First-principles data

Crystal	Symmetry	System	Functional	Remark	Result
m-HfO₂ (001) slab in vacuum (P21/c, 6 cation layers)	-	NH substituted for O on both faces, 2 per face per 26 Å² cell	r²SCAN+rVV10	not checked against measurements	surface energy (mean of both faces, relative to the crystal and free NH3 and H2O at 0 K) 3.3 J/m2; energy relative to the bulk monoclinic (P21/c) phase and free NH3 and H2O at 0 K 896.8 meV per cation; energy change from the bare film (per O replaced by NH, taking up NH3 and giving off H2O, negative if favorable) 1.018 eV
gas-phase ion-pair formation e⁻ + TeH(OMe) → TeH⁻ + OCH3⁺ (rearranged) + e⁻	-	-	PBE0-D3(BJ)//ωB97X-D3(BJ)	not checked against measurements	thermochemical threshold energy at 0 K 7.24 eV
clean TiN(100)	-	O atom (bonded to C, and to Ti of the surface; accepting an H bond from O) of intact adsorbed acetylacetone (enol), adsorbate coverage of 0.86 per nm²	RPBE ΔSCF on r²SCAN+rVV10 geometries	its lab check passed, but had no case like this	core-level O 1s binding energy (from the Fermi level, calibrated to one measured line) 531.28 eV
(Al, Li) co-doped anatase TiO₂ (1 Al_Ti + 1 Li_i in 8 f.u.)	-	most stable configuration found, fully relaxed cell	PBEsol	the same calculation in r2SCAN+rVV10 missed its lab check; these methods wrongly put other TiO2 phases below rutile	energy relative to the rutile phase -99.8 meV per formula unit
wurtzite AlN with Zn on 8.33% of the cation sites and Ge on 8.33% of the cation sites	-	stress-free, one quasi-random Al40Zn4Ge4N48 cell, single domain	HSE06	not checked against measurements	elastic constant C11 389 GPa; elastic constant C12 137 GPa; elastic constant C13 106 GPa; elastic constant C33 373 GPa; elastic constant C44 114 GPa
Pt₂LuB	P6₂22	relaxed using the r2SCAN functional	r²SCAN + spin-orbit coupling	-	mean Fermi velocity 3.07 ×10⁵ m/s
CH₃C(CH)O/Mo(110)	-	-	optB88-vdW//rev-vdW-DF2	the same calculation in rev-vdW-DF2 missed its lab check	formation energy (against CH4(g), H2O(g) and H2(g)) 1.26 eV
gaseous GeCl3⁻	-	singlet, anion of: trichlorogermyl radical	ωB97X-D3(BJ)	-	harmonic wavenumber (mode 1 of 6 in ascending order) 125 cm-1; harmonic wavenumber (mode 2 of 6 in ascending order) 126 cm-1; harmonic wavenumber (mode 3 of 6 in ascending order) 163 cm-1; harmonic wavenumber (mode 4 of 6 in ascending order) 306 cm-1; harmonic wavenumber (mode 5 of 6 in ascending order) 306 cm-1; harmonic wavenumber (mode 6 of 6 in ascending order) 348 cm-1
α-cristobalite SiO2(101) with 4.9 single silanols per nm²	-	etch step (*O)3Si(NH2) + HF(g) → (*O)2SiF(NH2) + *OH (HF breaking the Si-O back bond), 1.63 nm² cell	r²SCAN+rVV10	this method missed its lab check on barriers; a higher saddle may lie on the way	activation barrier (from the adsorbed state) 1.47 eV; transition-state energy (relative to the separated reactants) 0.60 eV; reverse barrier 0.44 eV
Ga dangling bond (backed by three As) with added H near the interface of HfO2 on GaAs(110)	-	0.9 Å from interface 1 into the GaAs, whose upper (110) face abuts HfO₂	HSE06	one site in one model; one charge is only metastable; a lower structure may be missing; this method missed its lab check	transition level above valence band of GaAs (0/-2) 1.33 eV
adatom of Se on free-standing puckered monolayer GeSe	-	-	rev-vdW-DF2	a carrier spreads over the cell; one charge is never the lowest in HSE06 (negative U); an unsure charge correction; such values missed their lab check	transition level above valence band (-1/-2) 0.98 eV; transition level below conduction band (-1/-2) 0.21 eV; transition level relative to the vacuum level (-1/-2) -3.73 eV
the gas-phase reaction Ru(C2H5)Cp(CO)2 + cyclo[OSiH2OSiH2] → Ru(OSiH2OSiH2CH2CH3)Cp(CO)2	-	second reactant: a molecular model of a siloxane ring of two Si; surface modeled: silica	ωB97M-V//ωB97X-D3(BJ)	-	Eckart tunneling factor at the highest transition state (100 °C) 1; Eckart tunneling factor at the highest transition state (200 °C) 1; Eckart tunneling factor at the highest transition state (300 °C) 1; Eckart tunneling factor at the highest transition state (400 °C) 1
clean RuAl(110)	-	surface Ru atom (bonded to 6 Al and 4 Ru, and to 3 C of the adsorbate; 0.2 Å above the adsorbate-free surface's top heavy atom) beside reacted MgCp2 (split into C5H5Mg (on Al and Ru) and C5H5 (on Ru)), adsorbate coverage of 1.00 per nm²	r²SCAN on r²SCAN+rVV10 geometries	other products may be lower	Bader charge of Ru (ground state) -1.23 e; Bader charge of Ru (with the core hole, counting its charge) -1.20 e
normal Ga-O bond near the interface of a-HfO₂ on a-InGa₃Zn₂O₈	-	2.2 Å into the amorphous InGa3Zn2O8 from interface 1, total charge 0, reaction: Ga-O + H2O → Ga-OH + H-O	HSE06 + transition-state theory with a kT/h prefactor	one path at one site in one model; an end point may not be fully relaxed; may include a change elsewhere in the stack; not checked against measurements	log10 of the zero-point-corrected forward rate per second (at 125 °C) 5.9; log10 of the zero-point-corrected forward rate per second (at 400 °C) 9.0; log10 of the zero-point-corrected reverse rate per second (at 125 °C) 6.6; log10 of the zero-point-corrected reverse rate per second (at 400 °C) 9.4
amorphous In-Ga-Zn oxide (In:Ga:Zn = 1:2:1)	-	O atom (bonded to 3 In; 2.97 Å from the defect) at an O vacancy holding one H (charge +1; as H on metal; the missing O was bonded to 1 In, 2 Ga and 1 Zn; nearest metals Ga at 1.8 Å, Ga at 2.1 Å, In at 2.2 Å, Zn at 2.4 Å and Zn at 3.6 Å)	HSE06 on r²SCAN geometries	such values missed their lab check; a learned potential made the glass	quadrupole coupling C_Q of ¹⁷O 6.10 MHz
a 5-atom Ta cluster on bare Si(100), with buckled dimers (p(2×2))	-	-	r²SCAN+rVV10	this method missed its lab check; reactions weren't searched for, so a lower one may exist	energy of a form that breaks surface bonds, relative to the lowest intact form -1.32 eV
gaseous Ni(CO)(CNMe)	-	name: carbonyl(methyl isocyanide)nickel	CCSD(T)//ωB97X-D3(BJ)	not checked against measurements; spin-contaminated	adiabatic electron affinity 0.14 eV; anion vertical detachment energy 0.67 eV
P at the (21-31) twin boundary in hcp Ru	-	one solute atom per 0.93 nm²	r2SCAN	this method missed its lab check	segregation energy from a substitutional site in bulk Ru (negative if bound) (most stable site) -2.00 eV
hydrogen transfer from adsorbed Ta(CH₃)₂(NH)Cl₂ to the N-terminated ε-TaN(10-11) surface to form adsorbed Ta(CH₃)₂NCl₂	-	-	rev-vdW-DF2	a reactant or product has no intact minimum	N-H distance in the transition state (breaking bond) 1.29 Å; magnitude of the transition state's imaginary frequency (rigid slab) 1231 cm-1; net Bader charge on the adsorbate in the transition state -1.34 e
gaseous MoO2Cl(OtBu)	-	name: (tert-butoxo)chlorodioxomolybdenum	ωB97M-V//ωB97X-D3(BJ)	-	Mo 4d share of the extra electron's orbital in the relaxed anion 61 %; O 2p share of the extra electron's orbital in the relaxed anion 22 %; Cl 3p share of the extra electron's orbital in the relaxed anion 8 %; share of the extra electron's orbital in the relaxed anion that lies outside the free atoms' occupied shells 5 %; root-mean-square radius of the extra electron's orbital in the relaxed anion 1.6 Å
cyclo[CH(SiCl₂)CHCHCHCH]* → cyclo[CH(SiCl)CHCHCHCH]* + Cl* on the Si-terminated (10-12) surface of NbSi₂	-	-	harmonic transition-state theory on RPBE//rev-vdW-DF2	-	log10 of the forward rate constant in s⁻¹ (200 °C) 11.4; log10 of the forward rate constant in s⁻¹ (300 °C) 11.6; log10 of the forward rate constant in s⁻¹ (400 °C) 11.8; log10 of the backward rate constant in s⁻¹ (300 °C, per site at unit coverages) 7.5
zinc-blende gallium arsenide	F-43m	(As_Ga + V_Ga) complex, charge-state-specific ground-state geometry	DD-r²SCAN	-	relaxation volume (charge 0) -11.7 Å³; slope of the formation energy with tensile biaxial strain in the (001) plane (charge 0, minimum over orientations) 55 meV/%; slope of the formation energy with tensile biaxial strain in the (001) plane (charge 0, maximum over orientations) 67 meV/%; slope of the formation energy with tensile strain under uniaxial stress along [110] (charge 0, minimum over orientations) 3 meV/%; slope of the formation energy with tensile strain under uniaxial stress along [110] (charge 0, maximum over orientations) 56 meV/%
LaCl₃ (10-10)	-	reaction La(acac)2* + Cl* → La vacancy + LaCl(acac)2(g) at a top La atom (originally bonded to 8 Cl), surface area of 1.96 nm² per cell	HSE06-D3(BJ)//r²SCAN+rVV10	not checked against measurements	desorption energy of the etch product 4.72 eV
the gas-phase dissociative electron attachment e⁻ + MoF3 → MoF2 + F⁻	-	-	r²SCAN-D4//ωB97X-D3(BJ)	not checked against measurements	thermochemical threshold energy at 0 K 2.19 eV